Simulation summary

## CaHfZn (P4/nmm)
r2SCAN results
bulk modulus B0: 53 GPa

## Ba3PuZr2O9 (#164)
r2SCAN+U results
enthalpy of formation: -3.6 eV atom⁻¹

## Ca4SiP (P4/mmm)
r2SCAN results
L*: 61
color coordinate a*: -1
CIE b*: -2
C*: 3

## Ca3Ni2Zn7 (#166)
r2SCAN results
wavelength of the reflectance dip: 610 nm
reflectance at the dip: 61 %

## Cs3RbK2Cl6 (#12)
r2SCAN+SOC results
SOC-induced valence-band spin splitting: 0.00 meV
valence-band linear Rashba/Dresselhaus spin-splitting coefficient: 0.00 eV Å
spin-orbit-induced spin splitting in the conduction band: 0.00 meV
spin-splitting strength α in the conduction band: 0.00 eV Å

## Mg2PtZn (#63)
r2SCAN results
enthalpy of formation: -0.6 eV atom⁻¹

## Li3TaO4 (#139)
r2SCAN shifted to the HSE06 gap results
photon energy at which the direct absorption coefficient reaches 1 μm⁻¹: 5.16 eV
calculated onset energy in excess of the band gap Eg: 2.08 eV
photon energy at which the direct absorption coefficient reaches 10 μm⁻¹: 5.23 eV
linear absorption coefficient (direct transitions, 589 nm): 0.00 per μm
η_max of an ideal 0.5 μm thick solar cell (direct transitions only): 0.0 %

## Ta4V2C3As3 (#15)
r2SCAN results
magnetic moment: 0.0 Bohr magnetons per atom

## Ag2Au9Zn4 (#164)
r2SCAN results
Fermi-level DOS projected onto Ag 4d orbitals (per eV per Ag atom): 0.043
Fermi-level DOS projected onto Au 5d orbitals (per eV per Au atom): 0.069
Fermi-level DOS projected onto Zn 3d orbitals (per eV per Zn atom): 0.005

## NbRuPd (Cmcm)
r2SCAN results
interband contribution to ε2 at 3 eV: 30
interband contribution to ε2 at 5 eV: 11

## PdPt3Ga4 (R3)
r2SCAN results
electronic density of states at the Fermi level N(EF): 0.21 per eV per atom

## cupromolybdite (Cu3Mo2O9)
r2SCAN+U results
Cu 3d PDOS per atom integrated over occupied states: 9.1
band center ε_3d − E_VBM of occupied Cu states: -3.09 eV
Mo 4d PDOS per atom integrated over occupied states: 3.4
band center ε_4d − E_VBM of occupied Mo states: -4.15 eV
O 2p PDOS per atom integrated over occupied states: 4.9
band center ε_2p − E_VBM of occupied O states: -2.72 eV

## LiBiCu2O4 (P4/nmm)
r2SCAN results
average spin moment ms per Cu site including the moments it induces: 0.84 μB

## Fe2HfSb (P63/mmc)
r2SCAN results
Bader volume averaged over Fe sites: 14.3 Å^3
Bader volume averaged over Hf sites: 14.2 Å^3
Bader volume averaged over Sb sites: 22.4 Å^3

## CoAlIrO6 (#163), 193Ir Mössbauer effect
r2SCAN results
isomeric shift of iridium referred to Ir metal: 0.96 mm/s

## Sr2MgPuO6 (#14)
r2SCAN+U results
enthalpy of formation: -3.0 eV atom⁻¹